Simulation summary

r²SCAN+rVV10//rev-vdW-DF2 gives Al(CH$_{3}$)$_{3}$ on CH$_{3}$-precovered Ru(10$\bar{1}$5) (7.4 CH$_{3}$/nm²) (slab cell with a surface area of 1.35 nm²) (remark: the same calculation in rev-vdW-DF2 missed its lab check on clean surfaces; a bond is so stretched that an adsorbate may be little more than its pieces; the layer rearranges into a higher form than its reference, and a lower one may exist; an adsorbed state may be short-lived; it may split as it lands) a ΔE$_{ads}$ relative to the clean surface (positive = weaker adsorption) of 1.43 eV.

optB88-vdW//rev-vdW-DF2 gives MoCp2Cl2 adsorbed on Mo(110) precovered with 14.3 Al per nm² (slab cell with a surface area of 1.75 nm²) (remark: the same calculation in rev-vdW-DF2 missed its lab check on clean surfaces; an adsorbed state may be short-lived; it may split as it lands; the clean surface was searched harder than the layer; it binds differently on the clean surface) a ΔE$_{ads}$ relative to the clean surface (positive = weaker adsorption) of 1.46 eV.

r²SCAN+rVV10//rev-vdW-DF2 gives NH$_{2}$NH(ads) on Rh(111) (1.9 CH3C5H4/nm² preadsorbed) (slab cell with a surface area of 1.57 nm²) (remark: the same calculation in rev-vdW-DF2 missed its lab check on clean surfaces; the slab's lower magnetic state isn't used; the clean surface's cell may differ in width) a ΔE$_{ads}$ relative to the clean surface (positive = weaker adsorption) of 0.40 eV.

r²SCAN+rVV10//rev-vdW-DF2 predicts that COOH adsorbed on Ir(111) precovered with 1.9 (Cp) per nm² (1.61 nm² cell) (remark: the same calculation in rev-vdW-DF2 missed its lab check on clean surfaces; the layer has a lower arrangement that the search missed; the clean surface's cell may differ in width) has a ΔE$_{ads}$ relative to the clean surface (positive = weaker adsorption) of 0.01 eV.

optB88-vdW//rev-vdW-DF2 gives the SiH$_{3}$N(CH$_{3}$)$_{2}$ adsorbate on the CoSi(100) slab with mixed Co–Si termination and a pre-existing adlayer of 3.4 N(CH$_{3}$)$_{2}$ units per nm² (slab cell with a surface area of 1.17 nm²) (remark: the same calculation in rev-vdW-DF2 missed its lab check on clean surfaces; the layer rearranges into a higher form than its reference, and a lower one may exist; it may split as it lands; an adsorbed state may be short-lived) a ΔE$_{ads}$ relative to the clean surface (positive = weaker adsorption) of 0.83 eV.